Calculated properties

crystal  system  theory  remark  ionization energy of occupied level 25, counted from the highest, degenerate levels grouped [eV]  ionization energy of occupied level 26, counted from the highest, degenerate levels grouped [eV]  ionization energy of occupied level 27, counted from the highest, degenerate levels grouped [eV]  ionization energy of occupied level 28, counted from the highest, degenerate levels grouped [eV]  ionization energy of occupied level 29, counted from the highest, degenerate levels grouped [eV]
gaseous RhCp(PMe3)  name: (cyclopentadienyl)(trimethylphosphine)rhodium  G0W0@ωB97X-D3(BJ)//ωB97X-D3(BJ)  not checked against measurements; a ground state's spin is unsure  17.9  21.9  22.6  24.4  26.3